DFT results

Calculations on Zn on Ti's site in TiAl3 [I4/mmm] with optB86b-vdW on r2SCAN geometries (remark: not checked against measurements) yield a Zn impurity formation energy, referenced to bulk Zn and bulk Ti of 2.32 eV.